Simulation summary

Crystal  Space group  Case  Method  Average DOS within approximately ±0.4 eV of the Fermi level [states/eV per atom]
barium zinc phosphide BaZn3P3  Pm-3n, No. 223  In_{Zn}, 1 in 12  r²SCAN+SOC  0.136
Sc4As3Se  Pm-3m, No. 221  Br_{Se}, 1 in 4  DFT-r2SCAN  0.271